First-principles data

Nb$_3$B$_2$ [P4/mbm, #127], Mo$_\text{Nb}$ defect (6-fold site), 1 out of 18
functional: r2SCAN+SOC
DOS near E$_F$ (about ±0.4 eV): 0.281 states/eV per atom

Ca2AgGa3Al4 [C222], Si substituting for Ga (4-fold site), 1 in 9
functional: rMS-RPBEl
DOS near E$_F$ (about ±0.4 eV): 0.259 states/eV per atom

Mg$_2$Ir$_2$Si [C2/m, #12], Au$_\text{Ir}$ defect, 1 out of 12
functional: HSE06
DOS near E$_F$ (about ±0.4 eV): 0.259 states/eV per atom

Ca$_2$AuAg [Fm$\bar{3}$m, #225], Vac$_\text{Ag}^{0}$ defect, 32 atoms/cell
functional: r2SCAN+SOC
DOS near E$_F$ (about ±0.4 eV): 0.588 states/eV per atom

LaCu$_2$Bi$_2$S$_2$O$_4$ [I4/mmm, #139]
functional: LDA
DOS near E$_F$ (about ±0.4 eV): 0.365 states/eV per atom

Ti$_5$Al$_2$C$_2$N [R$\bar{3}$m, #166], Sn$_\text{Ti}$ defect (next to 3 C), 1 out of 20
functional: r2SCAN
DOS near E$_F$ (about ±0.4 eV): 0.385 states/eV per atom

LaPtSiGe [Amm2, #38]
functional: r2SCAN
DOS near E$_F$ (about ±0.4 eV): 0.339 states/eV per atom
Voigt–Reuss–Hill shear modulus: 56.55 GPa
Young's modulus E in the Hill approximation: 145.8 GPa
energy relative to the composition-weighted average of LaPtGe$_2$ and LaPtSi$_2$ in their Cmcm forms: 9.424 meV per atom
ν (Hill average): 0.289
polycrystalline longitudinal sound velocity: 4.646 km s⁻¹

MnFe$_5$Ni [I4mm, #107]
functional: SOGGA
remark: doubtful
DOS near E$_F$ (about ±0.4 eV): 1.116 states/eV per atom
spin polarisation of the electronic states near the Fermi level: -1.53 %
largest on-site spin moment: 2.359 Bohr magnetons

Ta$_2$Mo$_9$ [P$\bar{1}$, #2], Hf$_\text{Ta}$ defect, 1 out of 6
functional: r2SCAN
DOS near E$_F$ (about ±0.4 eV): 0.474 states/eV per atom

Ir2Co4Ni [Imm2]
functional: r2SCAN
DOS near E$_F$ (about ±0.4 eV): 1.053 states/eV per atom
spin polarisation of the electronic states near the Fermi level: -47.67 %
largest on-site spin moment: 2.047 Bohr magnetons

NbPdGe [Pnma, #62]
functional: PBEsol
DOS near E$_F$ (about ±0.4 eV): 0.597 states/eV per atom
Voigt–Reuss–Hill shear modulus: 69.26 GPa
Young's modulus E in the Hill approximation: 186.0 GPa
maximum zone-centre vibrational frequency of the computational cell: 271.3 cm⁻¹
ν (Hill average): 0.343
polycrystalline longitudinal sound velocity: 5.471 km s⁻¹

Ca$_3$Ir$_2$B [C2/c, #15]
functional: PBEsol
DOS near E$_F$ (about ±0.4 eV): 0.451 states/eV per atom

Sc3TiN4 [Cmmm], neutral Ti vacancy, 32-atom cell
functional: HISS
DOS near E$_F$ (about ±0.4 eV): 0.000 states/eV per atom

HfZr$_2$Se$_2$Te$_4$ [P1, #1], I$_\text{Te}$ defect (site 1 of 4), 1 out of 16
functional: r2SCAN
DOS near E$_F$ (about ±0.4 eV): 0.271 states/eV per atom

NaCu3V4O12 [Im-3], Zn substituting for Cu, 1 in 6
functional: PBEsol
DOS near E$_F$ (about ±0.4 eV): 0.333 states/eV per atom

Y$_5$Pd$_4$Ga [P4/mmm, #123], B$_\text{i}^{0}$ defect, 40 atoms/cell
functional: r2SCAN+rVV10
DOS near E$_F$ (about ±0.4 eV): 0.551 states/eV per atom